When Nb<sub>3</sub>WS<sub>8</sub> (Cm) is calculated with vdW-DF, the density of states within about 0.4 eV of the Fermi level is 0.570 states/eV per atom. We ran r2SCAN+SOC on Bi substituting for Zr in Hf3Zr2CN4 (I4/mmm) (1 in 10) (remark: doubtful) and found that its density of states within about 0.4 eV of the Fermi level is 0.256 states/eV per atom. We ran r2SCAN+D3(BJ)-ATM on a neutral Al vacancy in ScCu9Al2 (C2/m) (36-atom cell) and found that its density of states within about 0.4 eV of the Fermi level is 0.437 states/eV per atom. We ran vdW-DF3-opt2 on Ga substituting for As in Y4AsTe3 (Cmmm) (1 in 4) and found that its density of states within about 0.4 eV of the Fermi level is 0.435 states/eV per atom. We ran LDA on Nb substituting for W in TaWMo3N5 (P3m1) (1 in 4) and found that its density of states within about 0.4 eV of the Fermi level is 0.474 states/eV per atom. When Rh<sub>16</sub>Al<sub>15</sub>Sb (Fm-3m) is calculated with vdW-DF3-opt1, the density of states within about 0.4 eV of the Fermi level is 0.480 states/eV per atom. We ran r2SCAN+SOC on Se<sub>Te</sub> in Cu<sub>2</sub>NiZnTe<sub>4</sub> (I-42m) (1 in every 16 substituted) and found that its density of states within about 0.4 eV of the Fermi level is 0.684 states/eV per atom. When As substituting for S (next to 3 Cr and 1 Ni) in Cr4NiGaS8 (I-4m2) (1 in 16) is calculated with GGA-PBEsol, the density of states within about 0.4 eV of the Fermi level is 0.421 states/eV per atom, the spin polarisation near the Fermi level is 33.52 %, the net spin moment of the cell is 20.12 μB and the largest spin moment on one atom is 2.650 μB.